{"compound": "Ti substituting for Si at the (211) twin boundary in C11b MoSi2", "system": "one solute atom per 0.85 nm²", "method": "RPBE", "remark": "not checked against measurements", "segregation energy from a substitutional site in bulk MoSi2 (negative if bound) (most stable site) [eV]": -2.04}
{"compound": "S substituting for Si at the coincidence interface of tetragonal MoSi2(110) with Ti-terminated TiN(111)", "system": "one solute atom per 0.71 nm², matched at 4:9 surface cells, rotated by 0.1°, TiN strained by 0.9% and 0.6%", "method": "DFT-PBEsol", "remark": "not checked against measurements; an idealized interface, with no sites tried inside the TiN", "segregation energy from a substitutional site in bulk MoSi2 (negative if bound) (most stable site) [eV]": -1.19}